First-principles data

- α-Al2O3 in R-3c, carbon substituting for aluminum paired with yttrium substituting for aluminum (CAl–YAl), charge +2, C1 symmetry: HSE06 at r2SCAN's lattice average distance between the defect C atom and 3 neighboring O atoms 1.288 Å